Simulation summary

When the As_{Si} defect (site 3 of 4) in Sn2GeSi2 (space group Imm2, #44) (with 25% arsenic) is calculated with r2SCAN, the N(E) within ~0.4 eV of EF is 0.161 states/eV per atom.
We ran r2SCAN on TaW3C4 (space group Pm-3m) and found that its N(E) within ~0.4 eV of EF is 0.439 states/eV per atom, its shear modulus (VRH average) is 173.8 GPa, its E_VRH is 451.2 GPa and its highest Gamma-point phonon wavenumber of the calculated cell is 617.3 cm-1.
We ran PET-OMat-S (machine-learned potential) on SrLaBi (100) (space group I4/mmm, #139) (7.3 Å thin film) and found that its specific surface energy is 0.51 J m⁻².
We ran r²SCAN+rVV10 on a sheet of CoC2N2S2 (space group C2/m) (1 layer) and found that its energy of cleavage is 0.26 J m⁻².
We ran PBE on α-AlH3 (11-20) (9.0 Å thin film) and found that its E_vac − E_CBM is 4.63 eV.
When a nanosheet of Hf3S2Se2Te2 is calculated with r2SCAN, the workfunction is 4.97 eV.
We ran PBEsol on Cd2SSe (space group P4/mmm, #123) and found that its volume per atom is 21.0 A^3/atom.
When Mn2SiGe (001) (space group P2_1, #4) (13.8 Å thin film) is calculated with PBE, the specific surface energy is 1.80 J m⁻².